Computed values

rMS-RPBEl predicts that Cu$_{2}$Au$_{7}$ (P$\bar{3}$1m, #162) has a D(E) averaged from about 0.4 eV below to about 0.4 eV above E$_{F}$ of 0.266 states/eV per atom.

HSE predicts that Ni$_{7}$RhPd$_{2}$ (C2, #5) has a D(E) averaged from about 0.4 eV below to about 0.4 eV above E$_{F}$ of 0.348 states/eV per atom, a DOS spin polarization near E$_{F}$ of -32.29 % and a maximum local spin moment of 1.205 Bohr magnetons.

GGA-PBEsol predicts that Ag substituting for Au in ZrAu (P4/mmm) (1 in 16) has a D(E) averaged from about 0.4 eV below to about 0.4 eV above E$_{F}$ of 0.924 states/eV per atom.

GGA-PBEsol gives B substituting for N in Zr6CN (P-31c) (1 in 4) a D(E) averaged from about 0.4 eV below to about 0.4 eV above E$_{F}$ of 0.954 states/eV per atom.